Calculated properties

Calculations on Sc4GeSe3 (I4/mmm, tetragonal) with r2SCAN+rVV10 yield a Wulff shape elongation of 1.05, an ECS flatness of 1, a weighted surface energy of the Wulff shape of 0.80 J m-2, a nanoparticle formation energy (size 5 nm) of -1.541 eV/atom and a Wadell sphericity of the Wulff polyhedron of 0.82. Calculations on Zn15Ge16AsP32 (I-4, tetragonal) (nonmagnetic calculation) with r2SCAN yield a mass per unit volume of 4.14 g/cm³, a crystal binding energy relative to isolated atoms of 3.28 eV/atom and a Fermi-level density of states of 0.112 per eV per atom. With r2SCAN, we obtain for Ce4Si3S12(11-20) surface (R3c, rhombohedral) (remark: on (11−20), next to Ce and S) a ΔE‡_diss(H2*, r²SCAN) of 1.21 eV, a r2SCAN activation energy for H2 dissociation from the gas phase of 1.06 eV, a dissociative chemisorption energy of H2 with fragments on neighbouring sites at the r²SCAN level of 1.01 eV and a r2SCAN transition-state energy for H2 dissociation of 1.06 eV. Calculations on BiBa2F2 (I4/mmm, tetragonal) with r2SCAN yield a bulk elastic modulus of 39 GPa. With r2SCAN+U+rVV10, we obtain for CuNa2F4 (P21/c, monoclinic) (remark: the magnetic order is undecided) a net spin moment of 0.14 μ_B/atom. Calculations on ZnCu2SiTeSe3 (Cm, monoclinic) with HSE06+D3 yield a calculated band gap of 1.53 eV. With r2SCAN, we obtain for CoYB4 (Pbam, orthorhombic) a maximum on-site magnetic moment of 0.94 μB, a spontaneous magnetization of 0.00 T, an abs(P(EF)) of 0.00 % and an energy of the lowest non-ferromagnetic order relative to the ferromagnetic state of -24 meV per magnetic atom. Calculations on OsLuTm (Pnma, orthorhombic) with r2SCAN yield a mass per unit volume of 13.29 g/cm³, an energy relative to competing phases of 13 meV per atom and a Fermi-level density of states of 0.23 per eV per atom. With r2SCAN, we obtain for Ta3Cr2O12 (P2/c, monoclinic) a calculated band gap of 0.00 eV. Calculations on a dilute Re solute in FeGe (C2/m) with r2SCAN yield a Re solution enthalpy of 0.25 eV, a heat of solution of rhenium at its solubility limit of 0.25 eV and a change in crystal volume on incorporating a single rhenium impurity of 4.6 Å^3. Calculations on BeZn3Te4 (P-43m, cubic) with r2SCAN yield a mean atomic volume of 27.0 Å³/atom. With r2SCAN+rVV10, we obtain for ordered Mg0.4Hg0.2Zn0.4Se (Cm, monoclinic) a mass per unit volume of 5.14 g/cm³, an energy relative to competing phases of 29 meV per atom and a crystal binding energy relative to isolated atoms of 3.07 eV/atom.